Computed values

a single Ge adatom on Co(0001) | RPBE | absolute value of the Hirshfeld-projected spin moment on the adatom, most stable site: 0.24 μB